First-principles data

We ran PBEsol on rescaled r2SCAN geometries on interstitial B in Mo3Al [Pm-3n] (most stable site, B next to 5 Mo and 2 Al, B taken from B2H6 with release of H2) (remark: not checked against measurements) and found that its dissolution energy neglecting zero-point vibrations is 2.54 eV and its ΔE_sol (with r2SCAN ZPE correction) is 2.22 eV.
We ran rev-vdW-DF2 on r2SCAN+rVV10 geometries on one NO molecule in low-density SiO2 glass (lowest-energy interstitial site of one cell, centre 3.27 Å from the nearest pristine host atom, shortest contact with the host N···O 3.06 Å) (remark: not checked against measurements; the glass is a bond-switching model; the search can miss sites where the gas takes an electron or reacts) and found that its solution energy E_sol (gas-phase reference, negative = bound) is -0.31 eV.
We ran r2SCAN+rVV10 on r2SCAN geometries on an extra Sc atom in porous organosilicate dielectric (SiCOH) with 2 CH3 : 3 Si (charge state +2, E_F at midgap, averaged over the lowest-energy site of each cell) (remark: not checked against measurements; the glass is a bond-switching model) and found that its solution energy referenced to bulk Sc is 0.91 eV and its solution energy (atomic Sc reference) is -3.29 eV.
When a Ge substitutional on B in hexagonal TaB2 [P6/mmm] is calculated with optB86b-vdW on r2SCAN geometries (remark: not checked against measurements), the solution energy of Ge relative to bulk Ge and bulk B is 5.16 eV.
When an W atom inserted into amorphous TiO2 (charge state +6, E_F at midgap, averaged over the lowest-energy site of each cell) is calculated with r2SCAN+rVV10 on r2SCAN geometries (remark: not checked against measurements; a learned potential made the glass), the solution energy referenced to bulk W is -6.03 eV and the solution energy (atomic W reference) is -14.38 eV.
We ran optB86b-vdW on r2SCAN geometries on a Bi substitutional on Si in cubic Ni3Si [Pm-3m] (remark: not checked against measurements) and found that its solution energy of Bi relative to bulk Bi and bulk Si is 3.10 eV.
We ran optB86b-vdW on r2SCAN geometries on interstitial Na in hexagonal Ti2AlC [P6_3/mmc] (remark: not checked against measurements; a structure wasn't relaxed in its final electronic state; it pushes an atom of Al off its site) and found that its solution energy of Na relative to bulk Na is 3.46 eV.
When Rh on Si's site in Ti5Si3 [P63/mcm] (rich limits set by the pure elements or spontaneous vacancies, ignoring other compounds) is calculated with optB86b-vdW on r2SCAN geometries (remark: not checked against measurements), the Rh impurity formation energy in the Ti-rich limit, referenced to bulk Rh is -0.89 eV and the Rh impurity formation energy in the Si-rich limit, referenced to bulk Rh is 1.17 eV.
We ran DD-PBE0 on r2SCAN geometries on an extra Mn atom in amorphous HfSiO4 (charge +3, Fermi level at mid-gap, mean over cells' lowest sites) (remark: not checked against measurements; a learned potential made the glass) and found that its solution energy (atomic Mn reference) is -2.44 eV.
We ran r2SCAN on C trapped at a vacancy of Ta in Ta2N [P-31m] (C next to 5 Ta, host N displaced off the lattice sites, including the vacancy's formation, C taken from CH4 with release of H2, removed Ta referred to the pure element) (remark: not checked against measurements) and found that its dissolution energy neglecting zero-point vibrations is 3.28 eV and its ZPE-corrected solution energy is 2.73 eV.
We ran r2SCAN+rVV10 on rescaled r2SCAN geometries on the V_Si–I complex in orthorhombic TiSi2 [Fddd] (I coordinated by 5 Ti and 9 Si, vacancy formation energy included, I from HI releasing H2, removed Si referenced to elemental Si) (remark: not checked against measurements) and found that its dissolution energy neglecting zero-point vibrations is 2.47 eV and its ΔE_sol (with r2SCAN ZPE correction) is 2.49 eV.
When Si on Ru's site in Ru2Al3 [I4/mmm] is calculated with r2SCAN (remark: not checked against measurements; may not be converged with the cell's size), the solution energy of Si relative to bulk Si and bulk Ru is 2.20 eV.
When interstitial N in cubic NbC [Fm-3m] (energetically favored site, nitrogen surrounded by 1 C, supplied by NH3 decomposition giving off H2) is calculated with r2SCAN (remark: not checked against measurements; the defect's cell may have distorted, which slightly raises its energy), the dissolution energy neglecting zero-point vibrations is 4.63 eV and the ZPE-corrected solution energy is 4.25 eV.
When a Mg substitutional on Hf in cubic HfN [Fm-3m] is calculated with optB86b-vdW on r2SCAN geometries (remark: not checked against measurements), the solution energy of Mg relative to bulk Mg and bulk Hf is 0.84 eV.
When a Mn substitutional on W in trigonal W2C [P-31m] (Δμ_i ≤ 0 and vacancy E_f ≥ 0 as the only bounds on the rich limits, no limits from other compounds) is calculated with optB86b-vdW on r2SCAN geometries (remark: not checked against measurements), the Mn impurity formation energy in the W-rich limit, referenced to bulk Mn is 0.10 eV and the Mn impurity formation energy in the C-rich limit, referenced to bulk Mn is 0.02 eV.
We ran PBEsol on r2SCAN geometries on interstitial Ir in WC [P-6m2] (remark: not checked against measurements) and found that its solution energy of Ir relative to bulk Ir is 11.76 eV.